Calculated properties

When a Ga atom (bonded to 4 O; 3.60 Å from the defect) at interstitial H (charge +1; as a hydroxyl; nearest metals Zn at 2.4 Å, Ga at 2.5 Å, In at 2.8 Å, In at 2.9 Å and Zn at 2.9 Å) in InGaZnO4 with an amorphous structure is calculated with r²SCAN (remark: not checked against measurements; a learned potential made the glass; includes a lasting rearrangement of the glass; without the cell's charged background, about 0.2 eV higher per unit of positive charge; with the core hole its sign may differ), the Ga 1s binding energy shift in the initial-state approximation, relative to the Ga mean in the pristine film is 0.14 eV and the initial-state Ga 1s core-level shift (CLS) from the same atom's binding energy in the pristine structure is 0.05 eV.